When Al on Zr's site next to N on O's site in monoclinic ZrO2 in P21/c (charge +3, spin 1/2, on the O site with 3 Zr at a mean 2.09 Å, about C1 symmetry, nucleus: Zr with 7 O at 2.03 to 2.40 Å, 3.38 Å from the atom with the most spin) is calculated with r²SCAN on HSE06 geometries, the CQ(⁹¹Zr) is -40.0 MHz and the spin density integrated over the atom's Voronoi cell is 0.005 electrons. When a tungsten-on-hafnium substitution complexed with an oxygen vacancy defect (W_Hf–Vac_O) in HfZrO₄ in Pc, No. 7 (polar orthorhombic phase, Hf and Zr in alternate (001) planes, charge +3, spin 1/2, on the O site with 2 Hf and 2 Zr at a mean 2.19 Å, about C1 symmetry, nucleus: Zr with 7 O at 2.03 to 2.32 Å, 3.4 Å from the atom with the most spin) is calculated with DD-PBE0 on HSE06 geometries (remark: not checked against measurements; the sign means little, as η is near 1), the CQ(⁹¹Zr) is 28.2 MHz.